DFT results

| compound | space group | system | theory | remark | result | expt. |
|---|---|---|---|---|---|---|
| lithium metaniobate | Pm, No. 6 | P-for-O substitution (2-fold site), 1 in 18 | LDA | - | theoretical gap between the highest occupied and lowest unoccupied levels 0.205 eV | - |
| La2IrGe | - | (100) slab, about 11 Å thick (on the ordered crystal's own axes), with Y for the outermost La | vdW-DF3-opt2 | - | theoretical VBM–CBM gap 0.00 eV | - |
| HfZrV2Se8 | C2/m, No. 12 | 2D slab, 2 layers | r²SCAN+D3(BJ) | - | cleavage energy Ecl 0.42 J m⁻² | - |
| 3C-carborundum | - | vanadium-for-Si substitution, 6.25% V | r2SCAN | - | unit cell dimension a 4.373 angstrom; mean distance between the dopant and its 4 nearest neighbours 1.967 angstrom; atomic volume change ΔΩ/Ω0 1.124 % | - |
| Ga7PAs2Sb4 | Imm2 | neutral Sb vacancy (site 1 of 4), 28-atom cell, from the pure elements | r2SCAN | - | ΔEf 2.98 eV | - |
| α-bismuth iron oxide | - | Sr-for-Bi substitution, 1 in 8 | MS-PBEl | doubtful: it includes the strain energy of another functional's geometry | substitution energy E_sub -3.68 eV | - |
| CaLaYAg | P4mm, No. 99 | - | optB88-vdW | - | DOS near EF (about ±0.2 eV) 1.252 states/eV per atom | - |
| dicobalt boride | I4/mcm, No. 140 | (100)-oriented surface, 4.9 Å film | HISS | - | theoretical VBM–CBM gap 0.00 eV | bulk Co2B (I4/mcm): band gap = 0 eV (a metal, no gap) |